Simulation summary

pair of neutral Se and Tl atoms in vacuum, lowest-energy state found, μ > 0 for Tl(δ+) polarity by scalar-relativistic r²SCAN => dipole moment at a separation of 0.35 Å -3.90 D, dipole moment at a separation of 0.4 Å -3.53 D, dipole moment at a separation of 0.45 Å -0.27 D, dipole moment at a separation of 0.5 Å 3.54 D, dipole moment at a separation of 0.6 Å 1.74 D, dipole moment at a separation of 0.7 Å 0.02 D
pair of neutral Sc and As atoms in vacuum, lowest-energy state found, μ > 0 for As(δ+) polarity by scalar-relativistic r²SCAN => dipole moment at a separation of 2 Å -5.86 D, dipole moment at a separation of 2.2 Å -6.59 D
gaseous ZnCl(OAc), name: (acetato)chlorozinc by ωB97M-V without VV10//ωB97X-D3(BJ) => net dipole moment 3.56 D
pair of neutral Al and V atoms in vacuum, lowest-energy state found, μ > 0 for V(δ+) polarity by scalar-relativistic r²SCAN => dipole moment at a separation of 0.15 Å -2.82 D, dipole moment at a separation of 0.2 Å 0.83 D, dipole moment at a separation of 0.25 Å 1.27 D, dipole moment at a separation of 0.3 Å 1.25 D, dipole moment at a separation of 0.35 Å 5.06 D, dipole moment at a separation of 0.4 Å 5.10 D
gaseous Rh2(C5HF6N2)4(MeCN)2 (C5HF6N2 has SMILES FC(F)(F)c1cc(C(F)(F)F)[n-]n1), from the crystal with space group P-1, 1 formula unit per primitive cell by rev-vdW-DF2 => permanent electric dipole moment (μ) 0.17 D, ⟨Rh–N⟩ 2.063 angstrom, mean bridged Rh-Rh distance 2.366 Å
gaseous [Al(iPr)3]2 by PBE0-D3(BJ) => magnitude of the dipole moment 0.84 D, E(HOMO) -6.40 eV, computed frontier orbital energy gap 6.09 eV, ZPVE 1476.9 kJ mol⁻¹, standard entropy S° at 298 K 778 J/(mol K), harmonic wavenumber of the strongest infrared band 3011 1/cm
gaseous Ga(hfac), hfac: hexafluoroacetylacetonato by PBE0-D3(BJ) => magnitude of the dipole moment 0.72 D, E(HOMO) -7.71 eV, computed frontier orbital energy gap 4.80 eV, ZPVE 174.9 kJ mol⁻¹, standard entropy S° at 298 K 484 J/(mol K), harmonic wavenumber of the strongest infrared band 1239 1/cm
gaseous BH2OC(CH3)(CHC(CH3)(O)) by PBE0-D3(BJ) => molecular dipole 5.04 D, HOMO energy (E_HOMO) -6.92 eV, computed HOMO-LUMO gap (E_LUMO − E_HOMO) 5.00 eV, zero-point vibrational energy 359.2 kJ mol⁻¹, standard entropy S° at 298 K 371 J/(mol K)
gaseous RhI2 by PBE0-D3(BJ) (remark: a ground state's spin is unsure) => magnitude of the dipole moment 0.00 D, E(HOMO) -7.59 eV, computed frontier orbital energy gap 2.91 eV, ZPVE 2.9 kJ mol⁻¹, standard entropy S° at 298 K 330 J/(mol K), harmonic wavenumber of the strongest infrared band 276 1/cm
an isolated pair of neutral Mg and Lu atoms, lowest electronic state found, positive if the Lu end is positive by scalar-relativistic r²SCAN => dipole moment at a separation of 0.6 Å -0.34 D, dipole moment at a separation of 0.7 Å 0.88 D, dipole moment at a separation of 0.8 Å 1.09 D, dipole moment at a separation of 0.9 Å 2.66 D, dipole moment at a separation of 1 Å 2.99 D, dipole moment at a separation of 1.1 Å 3.15 D
gaseous SiMe3(NEt2), name: (diethylamino)trimethylsilane by ωB97M-V without VV10//ωB97X-D3(BJ) => net dipole moment 0.40 D
gaseous FeI, name: iron monoiodide by ωB97M-V without VV10//ωB97X-D3(BJ) (remark: a ground state's spin is unsure) => net dipole moment 2.24 D
gaseous Sn(OH)4 by PBE0-D3(BJ) => magnitude of the dipole moment 0.01 D, E(HOMO) -9.19 eV, computed frontier orbital energy gap 7.34 eV, ZPVE 139.0 kJ mol⁻¹, standard entropy S° at 298 K 380 J/(mol K), harmonic wavenumber of the strongest infrared band 3898 1/cm
pair of neutral Xe and La atoms in vacuum, lowest-energy state found, μ > 0 for La(δ+) polarity by scalar-relativistic r²SCAN => dipole moment at a separation of 2.4 Å -0.97 D, dipole moment at a separation of 2.6 Å -1.43 D, dipole moment at a separation of 2.8 Å -1.77 D, dipole moment at a separation of 3 Å -1.71 D, dipole moment at a separation of 3.25 Å -1.73 D, dipole moment at a separation of 3.5 Å -1.58 D
gaseous SiMe3(O2CH), name: (formato)trimethylsilane by ωB97M-V without VV10//ωB97X-D3(BJ) => net dipole moment 1.99 D
gaseous TaF3(OH), name: trifluoro(hydroxo)tantalum by ωB97M-V without VV10//ωB97X-D3(BJ) => net dipole moment 2.87 D